First-principles data

1. the transition state of the gas-phase ligand exchange SiH(CH3)3 + Si(CH3)3(N(CH3)2) → SiH(CH3)2(N(CH3)2) + Si(CH3)4, singlet path: ωB97X-D3(BJ) imaginary frequency ν‡ (absolute value) 258 1/cm, Hirshfeld group charge Q of the atoms originating from the first reactant -0.13 e
2. one Cl atom on free-standing graphene with a divacancy whose 4 rim atoms are replaced by N and O in turn: transition-state theory on HSE06-D3(BJ) on r2SCAN+rVV10 geometries (remark: not checked against measurements; bonds of the sheet break open; the atom probably desorbs more easily than it passes; rough, by a factor of ten or more; no tunnelling) log₁₀(k/s⁻¹) for through-sheet barrier crossing from the landing site at 25 °C -36.6, log₁₀(k/s⁻¹) for through-sheet barrier crossing from the landing site at 400 °C -9.4
3. NiSi [Pnma], randomly placed Cu atoms on Ni sites, 12.0 per 100 lattice sites, or 24% of the Ni sites: r2SCAN on PBEsol geometries (remark: a cell changed shape, which a film might not allow) DOS at E_F 0.31 states/(eV atom)
4. Co(CO)3(NO)* dissociation to Co(CO)2(NO)* and CO* on Co–Si-terminated CoSi(100) with an adlayer of 20.5 Co atoms nm⁻², cell cross-section 1.17 nm^2: rev-vdW-DF2 (remark: this method missed its lab check on clean surfaces' barriers; an adsorbed state may be short-lived; it may split as it lands) energy barrier for the surface reaction from the adsorbed initial state 0.08 eV
5. bixbyite In2O3, Os_{In} defect, charge +3, spin 1, on the In site with 6 O at a mean 2.19 Å, about C2 symmetry, nucleus: In with 6 O at 2.10 to 2.38 Å, 3.92 Å from the atom with the most spin, mean of 2 alike: PBEsol on HSE06 geometries (remark: the isotropic part lacks core polarization) isotropic hyperfine coupling constant a_iso for ¹¹⁵In 6.10 MHz, anisotropic ¹¹⁵In hyperfine interaction constant b (A∥ = a + 2b) 0.51 MHz
6. amorphous oxide of In and Ga in the atomic ratio 1:5, O atom (bonded to 1 In and 2 Ga; to 2 In and 2 Ga without the defect; 3.80 Å from the defect) at an O vacancy (charge +2; the missing O was bonded to 1 In and 2 Ga; nearest metals Ga at 2.1 Å, Ga at 2.4 Å, In at 2.5 Å, Ga at 3.6 Å and Ga at 3.6 Å): HSE06 on r2SCAN geometries (remark: such values missed their lab check; a learned potential made the glass; includes a lasting rearrangement of the glass; the sign means little, as η is near 1) ¹⁷O quadrupolar coupling constant C_Q -4.02 MHz
7. diffusion of the pair of substitutional P and a vacancy on Si sites in bulk C54 TiSi2: r2SCAN (remark: this method missed its lab check) E_m 0.61 eV
8. amorphous SiO2 with 4.1 F per nm², intact adsorbed Hf(MeCp)2Me(OMe), coverage 0.69 per nm²: r2SCAN on r2SCAN+rVV10 geometries (remark: one small patch, and a learned potential made the glass; the surface is metastable, as it has a lower form; partly dissociated, with a bond stretched by over 18%) vacuum-level shift upon adsorption (vs. the adsorbate-free surface) -0.95 eV